{"compound": "KAg3Se2", "space_group": "C2/m", "system": "(100) surface, 22.6 Å film", "method": "DFT-PBE", "γ_surf [J/m^2]": 0.42}
{"compound": "ReVS3Te", "space_group": "Pmn21", "system": "sheet, 2 layers", "method": "PBE+rVV10L", "remark": "doubtful: the gap is so narrow that the bands may be crossed or inverted", "theoretical Eg^dir [eV]": 0.280}
{"compound": "SnSi3Ge4", "space_group": "P-43m", "system": "neutral Sn vacancy, 32-atom cell", "method": "DFT-r2SCAN", "average outward relaxation of the first-neighbor shell around the defect [Å]": -0.264, "maximum change in position of a host atom [Å]": 0.264}
{"compound": "PtAu(101)", "space_group": "P4/mmm", "system": "9.1 Å film", "method": "PET-OMat-S (machine-learned potential)", "γ_surf [J/m^2]": 1.25}
{"compound": "cubic perovskite RbMgF3", "system": "neutral missing Rb atom (v_Rb), 40-atom cell", "method": "PBE+D3(BJ)", "remark": "doubtful", "total spin moment per cell [μ_B]": 0.001, "largest local spin magnetic moment μ_spin [μ_B]": 0.000}
{"compound": "ordered Hf0.4Zr0.4Ti0.2N", "space_group": "C2/m", "system": "neutral missing Hf atom (v_Hf), 30-atom cell", "method": "DFT-r2SCAN", "average outward relaxation of the first-neighbor shell around the defect [Å]": 0.118, "maximum change in position of a host atom [Å]": 0.165}
{"compound": "CoPtGeSi", "space_group": "P21", "system": "(001) surface, 16.5 Å film", "method": "DFT-PBEsol", "avg. NN distance rNN [Å]": 2.357, "slab thickness between the outermost nuclei [Å]": 14.56, "shortest nearest-neighbor distance [Å]": 2.291}
{"compound": "rock salt LaP", "space_group": "Fm-3m", "method": "DFT-PBE", "remark": "doubtful", "density of electronic states g(E) within roughly 0.2 eV on either side of the Fermi level [states/eV per atom]": 0.083}
{"compound": "HfSn2S6", "space_group": "R-3", "system": "atomically thin sheet, 2 layers", "method": "PBE+D3(BJ)", "cleavage energy [J/m^2]": 0.34}
{"compound": "ordered W0.5Mo0.5Se0.5Te1.5", "space_group": "P3m1", "method": "HSEsol", "theoretical largest Eg near the Fermi energy [eV]": 1.055, "theoretical HOMO-LUMO energy gap ΔEHL [eV]": 1.055}
{"compound": "Ag2CuSn(100)", "space_group": "Pmmn", "system": "7.1 Å film", "method": "DFT-PBE", "density of electronic states g(E) within roughly 0.2 eV on either side of the Fermi level [states/eV per atom]": 0.331}
{"compound": "D019 Ni3Sn(0001)", "system": "8.4 Å film", "method": "DFT (LDA)", "work function φ [eV]": 4.96}
{"compound": "ordered W0.75Mo0.25S1.75Se0.25", "space_group": "P3m1", "system": "neutral missing S atom (v_S) (site 7 of 7), 48-atom cell", "method": "PBE+D3(BJ)", "average outward relaxation of the first-neighbor shell around the defect [Å]": -0.032, "maximum change in position of a host atom [Å]": 0.039}
{"compound": "CoNiGe2", "space_group": "Pmn21", "system": "(010) surface, 5.3 Å film", "method": "DFT-PBE", "avg. NN distance rNN [Å]": 2.379, "slab thickness between the outermost nuclei [Å]": 4.597, "shortest nearest-neighbor distance [Å]": 2.366}
{"compound": "BN", "space_group": "Fmm2", "system": "sheet, 5 layers", "method": "DFT (LDA)", "electron affinity (EA) [eV]": 1.98, "measured": "BN (cubic, F-43m): electron affinity = -0.3 eV"}
{"compound": "SrTiO3", "space_group": "Pm", "system": "neutral O interstitial, 30-atom cell", "method": "DFT-PBEsol", "maximum change in position of a host atom [Å]": 0.693}
{"compound": "Hf3ScGa2Al2", "space_group": "C2/m", "method": "DFT-PBE", "volume [A^3/atom]": 18.8}
{"compound": "Ag(001)", "system": "10.4 Å film", "method": "DFT-PBEsol", "remark": "doubtful: it includes the strain energy of another functional's geometry", "γ_surf [J/m^2]": 1.07, "measured": "Ag (Fm-3m): mean surface energy = 1.14 J/m² (crystal-vapor)"}
{"compound": "ordered InCl0.5Br0.5", "space_group": "Amm2", "system": "atomically thin sheet, 1 layer", "method": "rev-vdW-DF2", "avg. NN distance rNN [Å]": 2.927, "vertical distance between the top and bottom atoms [Å]": 3.531, "length of lattice vector a [Å]": 4.464}
{"compound": "TaMo3S8", "system": "atomically thin sheet", "method": "MACE-MPA-0 (machine-learned potential)", "formation energy from the elements [eV/atom]": -0.91}
{"compound": "ordered Ga0.5Al0.5Sb(11-20)", "space_group": "P3m1", "system": "4.4 Å film", "method": "PBE0@PBE", "valence band maximum below the vacuum level [eV]": 5.90}
{"compound": "InAlS3(11-20)", "space_group": "R3c", "system": "6.3 Å film", "method": "PBE0@PBE", "electron affinity (EA) [eV]": 4.22}
{"compound": "NaBiS2(11-20)", "space_group": "R-3m", "system": "12.2 Å film", "method": "rSCAN", "remark": "doubtful: it includes the strain energy of another functional's geometry", "γ_surf [J/m^2]": 0.47}
{"compound": "ordered Cd0.8Zn0.2S0.6Se0.4", "space_group": "Cm", "method": "DFT-r2SCAN", "hole eff. mass (directional harmonic avg.) [m_e]": 0.358}
{"compound": "MoAg", "space_group": "P2_1/m", "method": "r²SCAN+SOC", "density of electronic states g(E) within roughly 0.2 eV on either side of the Fermi level [states/eV per atom]": 0.488}
{"compound": "PtNiAl3", "space_group": "P3m1", "system": "(11-20) surface, 4.2 Å film", "method": "DFT-PBE", "density of electronic states g(E) within roughly 0.2 eV on either side of the Fermi level [states/eV per atom]": 0.661}
{"compound": "CuPt-ordered In0.5Ga0.5Sb(11-20)", "system": "6.8 Å film", "method": "DFT-HSE06", "electron affinity (EA) [eV]": 4.29}
{"compound": "WTiSe4", "system": "atomically thin sheet", "method": "WC", "density of electronic states g(E) within roughly 0.4 eV on either side of the Fermi level [states/eV per atom]": 0.549}
{"compound": "PtAlGa", "space_group": "F-43m", "method": "DFT-r2SCAN", "remark": "doubtful", "density of electronic states g(E) within roughly 0.4 eV on either side of the Fermi level [states/eV per atom]": 0.315}
{"compound": "Si5C3", "space_group": "P-43m", "system": "neutral interstitial C (C_i), 32-atom cell", "method": "PBE+D3", "total spin moment per cell [μ_B]": 2, "largest local spin magnetic moment μ_spin [μ_B]": 0.689}
{"compound": "ordered Hf0.5Zr2.5N4", "space_group": "I-4", "method": "DFT-PBEsol", "formation energy from the elements [eV/atom]": -1.43}
{"compound": "BaSrTiO4(100)", "space_group": "I4mm", "system": "3.9 Å film", "method": "DFT-PBEsol", "γ_surf [J/m^2]": 0.75}